Simulation summary

Hf₃IrAu₂Al₃ (P-62m, #189), under 4 GPa by GGA-PBEsol → atomic volume 17.1 Å^3/atom
AlPO₂Se₂ (P1, #1) by MACE-MPA-0 (machine-learned potential) → atomic volume 21.7 Å^3/atom